First-principles data

DFT-PBE run on rutile osmium dioxide finished: density of states within about 0.2 eV of the Fermi level = 0.496 states/eV per atom
AM05 run on Ag1 Pt1 (R3̄m), lattice parameters set to PtCu values finished: density of states within about 0.2 eV of the Fermi level = 0.366 states/eV per atom, mean Fermi velocity = 8.506 10⁵ m/s
DFT (r2SCAN) run on γ-titanium aluminide, +3% equibiaxial strain in (001) finished: density of states within about 0.2 eV of the Fermi level = 0.858 states/eV per atom, mean Fermi velocity = 3.923 10⁵ m/s, Drude plasma energy (mean over directions) = 4.875 eV, Drude plasma energy (in the basal plane) = 5.082 eV, Drude plasma energy (along c) = 4.432 eV, resistivity times mean free path, ρλ (mean over directions) = 9.052 10⁻¹⁶ Ω m²
DFT-PBEsol run on Cd1 Ge1 Lu1 (P6₃mc) finished: density of states within about 0.2 eV of the Fermi level = 0.340 states/eV per atom, Drude plasma energy (mean over directions) = 4.337 eV, Drude plasma energy (in the basal plane) = 4.194 eV, Drude plasma energy (along c) = 4.609 eV, resistivity times mean free path, ρλ (mean over directions) = 17.37 10⁻¹⁶ Ω m², resistivity times mean free path, ρλ (in the basal plane) = 18.07 10⁻¹⁶ Ω m²
PBEsol+D3(BJ) run on Au1 Ge1 Zn2 (F4̄3m) finished: density of states within about 0.2 eV of the Fermi level = 0.464 states/eV per atom, mean Fermi velocity = 9.704 10⁵ m/s
DFT-PBE run on rock salt scandium arsenide (Fm3̄m), (001)-plane biaxial strain: +2.4%, cell clamped out of plane finished: density of states within about 0.2 eV of the Fermi level = 0.136 states/eV per atom, Drude plasma energy (mean over directions) = 2.871 eV, Drude plasma energy (in the basal plane) = 2.824 eV, Drude plasma energy (along c) = 2.963 eV, resistivity times mean free path, ρλ (mean over directions) = 42.29 10⁻¹⁶ Ω m², resistivity times mean free path, ρλ (in the basal plane) = 43.50 10⁻¹⁶ Ω m²
r2SCAN+rVV10 run on N2 V1 W1 (P6̄m2) finished: density of states within about 0.2 eV of the Fermi level = 0.468 states/eV per atom, mean Fermi velocity = 4.587 10⁵ m/s
DFT-PBEsol run on rock salt lanthanum monoselenide (Fm3̄m), +1% equibiaxial strain in (001) finished: density of states within about 0.2 eV of the Fermi level = 0.614 states/eV per atom, mean Fermi velocity = 6.661 10⁵ m/s, Drude plasma energy (mean over directions) = 5.407 eV, Drude plasma energy (in the basal plane) = 5.359 eV, Drude plasma energy (along c) = 5.502 eV, resistivity times mean free path, ρλ (mean over directions) = 11.94 10⁻¹⁶ Ω m²
DFT (r2SCAN) run on dizirconium silicide (I4/mcm) finished: density of states within about 0.2 eV of the Fermi level = 0.439 states/eV per atom, Drude plasma energy (mean over directions) = 3.546 eV, Drude plasma energy (in the basal plane) = 2.802 eV, Drude plasma energy (along c) = 4.693 eV, resistivity times mean free path, ρλ (mean over directions) = 19.43 10⁻¹⁶ Ω m², resistivity times mean free path, ρλ (in the basal plane) = 28.22 10⁻¹⁶ Ω m²
DFT-PBE run on alpha-molybdenum diboride (P6/mmm) finished: density of states within about 0.2 eV of the Fermi level = 0.502 states/eV per atom, mean Fermi velocity = 6.337 10⁵ m/s
DFT-PBEsol run on Ag2 Au1 Pd1 (P6̄m2), lattice parameters set to AuAg₂In values (remark: doubtful) finished: density of states within about 0.2 eV of the Fermi level = 0.374 states/eV per atom, mean Fermi velocity = 8.849 10⁵ m/s
DFT (LDA) run on Al1 Ru3 (Fm3̄m), lattice parameters set to Cu₃Al values finished: density of states within about 0.2 eV of the Fermi level = 1.022 states/eV per atom, mean Fermi velocity = 2.132 10⁵ m/s, largest spin moment on one atom = 0.000 μB